Compound, Symmetry, Case, Theory, Remark, Result
Ti₃InN, #221, +0.75% [110] uniaxial strain, PBEsol, -, E_strain -0.111 meV atom⁻¹; σ_uniaxial (tensile > 0) 0.367 GPa
HgZnS₂, #156, lattice fixed to that of HgZnSe₂, PET-OMat-S (machine-learned potential), without LO-TO splitting, ω_max(Γ) 245 cm^-1
Pb₅C₃Ge₂, #160, -, TPSS, -, density of states N(E) averaged over approximately E_F ± 0.2 eV 0.280 states/eV per atom
AlGa₂N₃, #9, "-1.5% strain along the [100] axis, no transverse cell relaxation", PBE, -, electron effective mass 0.23 mₑ
CdHgSSe, P3m1, -, Stillinger-Weber (force field), without LO-TO splitting, ω_max(Γ) 357 cm^-1
CdGa₂As₂, #65, at 6 GPa, LDA, doubtful, density of states N(E) averaged over approximately E_F ± 0.2 eV 0.372 states/eV per atom
Pd₂AgAu, #225, -, r2SCAN, doubtful, density of states N(E) averaged over approximately E_F ± 0.2 eV 0.419 states/eV per atom; average electron speed at the Fermi level 3.551 10⁵ m/s
AuCuSn2, Pnnm, -, LDA, -, volume per atom 19.9 Å³ per atom